{"compound": "cubic Nb3 Ru1", "space_group": "Pm-3n", "system": "-1% uniaxial deformation along [111]", "method": "r2SCAN+rVV10", "D(E) averaged from about 0.2 eV below to about 0.2 eV above E_F [states/eV per atom]": 0.662, "E_strained − E_unstrained [meV per atom]": 0.873, "uniaxial stress (tension positive) [GPa]": -1.656}